We ran MACE-MPA-0 (machine-learned potential) on Ag5Cu2 (I4/mmm, #139) and found that its volume is 16.3 Å3/atom.
We ran PET-OMat-S (machine-learned potential) on HfWN (P4/nmm) and found that its volume is 13.4 Å3/atom.